{"compound": "baddeleyite-type HfO2", "system": "tungsten dopant on a hafnium site next to a hafnium monovacancy (W_Hf–V_Hf), charge -1, spin 1/2, about C1 symmetry, nucleus: Hf with 7 O at 2.05 to 2.21 Å, 2.11 Å from the atom with the most spin", "method": "PBEsol on HSE06 geometries", "remark": "this charge is never the stable one; the isotropic part lacks core polarization", "isotropic ¹⁷⁷Hf hyperfine coupling a [MHz]": -23.8, "axial ¹⁷⁷Hf hyperfine coupling b (A∥ = a + 2b) [MHz]": -0.20}
{"compound": "HfZrO4", "space_group": "Pc, No. 7", "system": "lanthanum dopant on a hafnium site next to an oxygen monovacancy (La_Hf–V_O), polar orthorhombic phase, Hf and Zr in alternate (001) planes, charge +2, spin 1/2, on the O site with 2 Hf and 1 Zr at a mean 2.11 Å, about C1 symmetry, nucleus: Hf with 7 O at 2.09 to 2.20 Å, 2.14 Å from the atom with the most spin", "method": "HSE06", "remark": "the defect's images may have set the spin's place; the isotropic part lacks core polarization", "isotropic ¹⁷⁷Hf hyperfine coupling a [MHz]": -17.4, "axial ¹⁷⁷Hf hyperfine coupling b (A∥ = a + 2b) [MHz]": -0.61}
{"compound": "hafnon (HfSiO4)", "system": "lanthanum dopant on a hafnium site next to a lanthanum dopant on a hafnium site (La_Hf–La_Hf), charge 0, spin 1, about C1 symmetry, nucleus: Hf with 8 O at 2.03 to 2.30 Å, 2.09 Å from the atom with the most spin", "method": "r2SCAN on HSE06 geometries", "remark": "the defect's images may have set the spin's place; the isotropic part lacks core polarization", "isotropic ¹⁷⁷Hf hyperfine coupling a [MHz]": -7.96, "axial ¹⁷⁷Hf hyperfine coupling b (A∥ = a + 2b) [MHz]": -0.27}